Computed values

AM05 predicts that Hg6Se4TeS (space group Cm) (remark: doubtful: it includes the strain energy of another functional's geometry) has an energy of mixing from Hg3Se2Te and Hg3Se2S in the P3m1 structure of 0.869 meV/atom.